Simulation summary

crystal; case; method; remark; result
non-crystalline In–Ga–Zn oxide with [In]:[Ga]:[Zn] = 1:3:2; 12 In atoms, pristine structure from quench run 1; r²SCAN; "such values missed their lab check, which had only other elements; a learned potential made the glass"; "mean absolute ¹¹⁵In quadrupolar coupling constant C_Q over all sites 251 MHz; mean indium-115 quadrupolar coupling magnitude C_Q for the 8 atoms with 5 oxygen nearest neighbours 260 MHz; mean indium-115 quadrupolar coupling magnitude C_Q for the 3 atoms with 6 oxygen nearest neighbours 220 MHz"
amorphous InGaZnO4 with a low mass density of 5.24 g cm⁻³; 24 In atoms, pristine structure from quench run 2; r²SCAN; "such values missed their lab check, which had only other elements; a learned potential made the glass"; "mean absolute ¹¹⁵In quadrupolar coupling constant C_Q over all sites 208 MHz; mean indium-115 quadrupolar coupling magnitude C_Q for the 3 atoms with 4 oxygen nearest neighbours 306 MHz; mean indium-115 quadrupolar coupling magnitude C_Q for the 13 atoms with 5 oxygen nearest neighbours 222 MHz; mean indium-115 quadrupolar coupling magnitude C_Q for the 7 atoms with 6 oxygen nearest neighbours 146 MHz"
non-crystalline In–Ga–Zn oxide with [In]:[Ga]:[Zn] = 1:1:2; pristine structure; LAK on r²SCAN geometries; "such values missed their lab check, which had only other elements; a learned potential made the glass"; "mean absolute ¹¹⁵In quadrupolar coupling constant C_Q averaged over 6 quenched samples 206 MHz; lower end of the range of mean ¹¹⁵In C_Q magnitudes across 6 quenched samples 198 MHz; maximum over 6 quenched structures of the average absolute quadrupolar coupling C_Q for ¹¹⁵In 222 MHz; scatter (1σ) of the mean size of the quadrupole coupling C_Q of ¹¹⁵In (over 6 quenched samples) 11 MHz"
amorphous In-Ga-Zn oxide (In:Ga:Zn = 3:1:1); 42 In atoms, defect-free, quenched sample 2; r²SCAN; "such values missed their lab check, which had only other elements; a learned potential made the glass"; "mean absolute ¹¹⁵In quadrupolar coupling constant C_Q over all sites 206 MHz; mean indium-115 quadrupolar coupling magnitude C_Q for the 15 atoms with 5 oxygen nearest neighbours 221 MHz; mean indium-115 quadrupolar coupling magnitude C_Q for the 25 atoms with 6 oxygen nearest neighbours 198 MHz"
In-Zn-O in the amorphous phase (In:Zn at. ratio 1:2); 24 In atoms, pristine structure from quench run 1; r²SCAN with semicore states; "such values missed their lab check, which had only other elements; a learned potential made the glass"; "mean absolute ¹¹⁵In quadrupolar coupling constant C_Q over all sites 227 MHz; mean indium-115 quadrupolar coupling magnitude C_Q for the 13 atoms with 5 oxygen nearest neighbours 234 MHz; mean indium-115 quadrupolar coupling magnitude C_Q for the 11 atoms with 6 oxygen nearest neighbours 217 MHz"
In-Zn-O in the amorphous phase (In:Zn at. ratio 1:1); 36 In atoms, pristine structure from quench run 1; r²SCAN; "such values missed their lab check, which had only other elements; a learned potential made the glass"; "mean absolute ¹¹⁵In quadrupolar coupling constant C_Q over all sites 204 MHz; mean indium-115 quadrupolar coupling magnitude C_Q for the 16 atoms with 5 oxygen nearest neighbours 230 MHz; mean indium-115 quadrupolar coupling magnitude C_Q for the 18 atoms with 6 oxygen nearest neighbours 161 MHz"
non-crystalline In–Ga–Zn oxide with [In]:[Ga]:[Zn] = 1:3:6; 7 In atoms, pristine structure from quench run 3; HSE06 on r²SCAN geometries; "such values missed their lab check, which had only other elements; a learned potential made the glass"; "mean absolute ¹¹⁵In quadrupolar coupling constant C_Q over all sites 252 MHz; mean indium-115 quadrupolar coupling magnitude C_Q for the 5 atoms with 5 oxygen nearest neighbours 252 MHz"
In-Ga-O in the amorphous phase (In:Ga at. ratio 1:1); 36 In atoms, pristine structure from quench run 4; r²SCAN; "such values missed their lab check, which had only other elements; a learned potential made the glass"; "mean absolute ¹¹⁵In quadrupolar coupling constant C_Q over all sites 217 MHz; mean indium-115 quadrupolar coupling magnitude C_Q for the 16 atoms with 5 oxygen nearest neighbours 226 MHz; mean indium-115 quadrupolar coupling magnitude C_Q for the 15 atoms with 6 oxygen nearest neighbours 204 MHz; mean indium-115 quadrupolar coupling magnitude C_Q for the 3 atoms with 7 oxygen nearest neighbours 160 MHz"
non-crystalline In–Ga–Zn oxide with [In]:[Ga]:[Zn] = 3:1:2; 36 In atoms, pristine structure from quench run 4; LAK on r²SCAN geometries; "such values missed their lab check, which had only other elements; a learned potential made the glass"; "mean absolute ¹¹⁵In quadrupolar coupling constant C_Q over all sites 218 MHz; mean indium-115 quadrupolar coupling magnitude C_Q for the 16 atoms with 5 oxygen nearest neighbours 241 MHz; mean indium-115 quadrupolar coupling magnitude C_Q for the 19 atoms with 6 oxygen nearest neighbours 192 MHz"
amorphous In2O3 (a-In2O3); 72 In atoms, pristine structure from quench run 3; LAK on r²SCAN geometries; "such values missed their lab check, which had only other elements; a learned potential made the glass"; "mean absolute ¹¹⁵In quadrupolar coupling constant C_Q over all sites 196 MHz; mean indium-115 quadrupolar coupling magnitude C_Q for the 3 atoms with 4 oxygen nearest neighbours 231 MHz; mean indium-115 quadrupolar coupling magnitude C_Q for the 33 atoms with 5 oxygen nearest neighbours 194 MHz; mean indium-115 quadrupolar coupling magnitude C_Q for the 36 atoms with 6 oxygen nearest neighbours 194 MHz"
non-crystalline In–Ga–Zn oxide with [In]:[Ga]:[Zn] = 1:2:1; pristine structure; HSE06 on r²SCAN geometries; "such values missed their lab check, which had only other elements; a learned potential made the glass"; "mean absolute ¹¹⁵In quadrupolar coupling constant C_Q averaged over 4 quenched samples 218 MHz; lower end of the range of mean ¹¹⁵In C_Q magnitudes across 4 quenched samples 205 MHz; maximum over 4 quenched structures of the average absolute quadrupolar coupling C_Q for ¹¹⁵In 232 MHz; scatter (1σ) of the mean size of the quadrupole coupling C_Q of ¹¹⁵In (over 4 quenched samples) 15 MHz"
non-crystalline In–Ga–Zn oxide with [In]:[Ga]:[Zn] = 1:1:4; 12 In atoms, pristine structure from quench run 1; r²SCAN; "such values missed their lab check, which had only other elements; a learned potential made the glass"; "mean absolute ¹¹⁵In quadrupolar coupling constant C_Q over all sites 195 MHz; mean indium-115 quadrupolar coupling magnitude C_Q for the 9 atoms with 5 oxygen nearest neighbours 202 MHz"
amorphous In-Ga-Zn oxide (In:Ga:Zn = 2:1:1); defect-free; r²SCAN with semicore states; "such values missed their lab check, which had only other elements; a learned potential made the glass"; "mean absolute ¹¹⁵In quadrupolar coupling constant C_Q averaged over 7 quenched samples 217 MHz; lower end of the range of mean ¹¹⁵In C_Q magnitudes across 7 quenched samples 200 MHz; maximum over 7 quenched structures of the average absolute quadrupolar coupling C_Q for ¹¹⁵In 229 MHz; scatter (1σ) of the mean size of the quadrupole coupling C_Q of ¹¹⁵In (over 7 quenched samples) 9 MHz"
amorphous In-Ga-Zn oxide (In:Ga:Zn = 5:1:6); 30 In atoms, defect-free, quenched sample 2; LAK on r²SCAN geometries; "such values missed their lab check, which had only other elements; a learned potential made the glass"; "mean absolute ¹¹⁵In quadrupolar coupling constant C_Q over all sites 184 MHz; mean indium-115 quadrupolar coupling magnitude C_Q for the 14 atoms with 5 oxygen nearest neighbours 212 MHz; mean indium-115 quadrupolar coupling magnitude C_Q for the 13 atoms with 6 oxygen nearest neighbours 157 MHz"
amorphous In-Ga-Zn oxide (In:Ga:Zn = 2:2:1); 28 In atoms, defect-free, quenched sample 7; HSE06 on r²SCAN geometries; "such values missed their lab check, which had only other elements; a learned potential made the glass"; "mean absolute ¹¹⁵In quadrupolar coupling constant C_Q over all sites 234 MHz; mean indium-115 quadrupolar coupling magnitude C_Q for the 9 atoms with 5 oxygen nearest neighbours 312 MHz; mean indium-115 quadrupolar coupling magnitude C_Q for the 18 atoms with 6 oxygen nearest neighbours 190 MHz"
In-Zn-O in the amorphous phase (In:Zn at. ratio 1:3); 18 In atoms, pristine structure from quench run 3; LAK on r²SCAN geometries; "such values missed their lab check, which had only other elements; a learned potential made the glass"; "mean absolute ¹¹⁵In quadrupolar coupling constant C_Q over all sites 183 MHz; mean indium-115 quadrupolar coupling magnitude C_Q for the 10 atoms with 5 oxygen nearest neighbours 178 MHz; mean indium-115 quadrupolar coupling magnitude C_Q for the 8 atoms with 6 oxygen nearest neighbours 188 MHz"
non-crystalline In–Ga–Zn oxide with [In]:[Ga]:[Zn] = 4:2:3; 32 In atoms, pristine structure from quench run 3; HSE06 on r²SCAN geometries; "such values missed their lab check, which had only other elements; a learned potential made the glass"; "mean absolute ¹¹⁵In quadrupolar coupling constant C_Q over all sites 210 MHz; mean indium-115 quadrupolar coupling magnitude C_Q for the 3 atoms with 4 oxygen nearest neighbours 287 MHz; mean indium-115 quadrupolar coupling magnitude C_Q for the 14 atoms with 5 oxygen nearest neighbours 222 MHz; mean indium-115 quadrupolar coupling magnitude C_Q for the 14 atoms with 6 oxygen nearest neighbours 187 MHz"
amorphous In-Ga-Zn oxide (In:Ga:Zn = 4:1:1); 48 In atoms, defect-free, quenched sample 2; HSE06 on r²SCAN geometries; "such values missed their lab check, which had only other elements; a learned potential made the glass"; "mean absolute ¹¹⁵In quadrupolar coupling constant C_Q over all sites 205 MHz; mean indium-115 quadrupolar coupling magnitude C_Q for the 24 atoms with 5 oxygen nearest neighbours 211 MHz; mean indium-115 quadrupolar coupling magnitude C_Q for the 23 atoms with 6 oxygen nearest neighbours 202 MHz"